DFT results

When CrCoGaC (P-3m1) is calculated with r²SCAN, the formation energy is 0.01 eV atom⁻¹. We ran r²SCAN on ZnAuAgCu (I-4m2) and found that its formation energy is -0.09 eV atom⁻¹. When Ga2BaSiO6 (C2/c) is calculated with r²SCAN, the formation energy is -2.60 eV atom⁻¹. We ran r²SCAN on AlAgY2 (Pmma) and found that its formation energy is -0.39 eV atom⁻¹. We ran r²SCAN on CuPtZrSc (F-43m) and found that its formation energy is -0.71 eV atom⁻¹. We ran r2SCAN+rVV10 on C15H12O2S (P-1) and found that its formation energy is -0.08 eV atom⁻¹. We ran r2SCAN+U+rVV10 on Tl2WBr6 (I4/m) and found that its formation energy is -0.80 eV atom⁻¹. When EuPt2H6 (P4/mmm) is calculated with r²SCAN, the formation energy is -0.38 eV atom⁻¹. We ran r2SCAN+rVV10 on ZrGaKCl6 (P4_2nm) and found that its formation energy is -1.89 eV atom⁻¹. We ran r2SCAN+rVV10 on NiPu2Sb4 (P-4m2) and found that its formation energy is -0.72 eV atom⁻¹. When Y2ScZrSb2 (Immm) is calculated with r2SCAN+rVV10, the formation energy is -0.97 eV atom⁻¹. When Co2Sc2Ge (C2/c) is calculated with r²SCAN, the formation energy is -0.46 eV atom⁻¹.